monoclinic LaLu31O32(O2)16 (No. 8) | HSE06 | computed E_gap with SO coupling: 5.84 eV
triclinic GaAl31C16Se8S8 (No. 1) | r2SCANh | computed E_gap with SO coupling: 2.37 eV | crystal density: 3.27 g/cm3 | energy relative to competing phases: 13 meV atom⁻¹
triclinic HgCd3Zn8Te12 (No. 1) | HSEsol | computed E_gap with SO coupling: 1.47 eV | crystal density: 6.02 g/cm3 | energy relative to competing phases: 5 meV atom⁻¹
rhombohedral Zr8TaV15O56 (No. 146) | HSE06 | computed E_gap with SO coupling: 4.05 eV